Calculated properties

At the RPBE on rescaled r2SCAN geometries level, an additional H atom in a-Ta36Si14N50 (in one cell, at the highest saddle of the easiest endless path, with nearby atoms N 1.24, N 1.44, Ta 2.02 Å away, without zero-point energy) (remark: not checked against measurements; for H in metallic glasses such barriers are mostly above the measured ones; a learned potential made the glass) shows a permeation activation energy (per atom, referenced to gas-phase H2) of 1.12 eV and an E_a,diff of 1.39 eV.

According to r2SCAN, an extra O atom in amorphous Ta4N5 (mean over cells, without zero-point energy) (remark: not checked against measurements; a lower path may have been missed; for H in metallic glasses such barriers are mostly above the measured ones; a learned potential made the glass) has an activation energy for permeation per atom relative to triplet O2 gas of -1.06 eV.